Computed values

According to DFT-PBEsol, the (1 0 0) face of CoPtNi in P4/nmm, No. 129 (d$_{slab}$ = 5.3 Å) has a magnetic moment per atom of 0.97 μB/atom.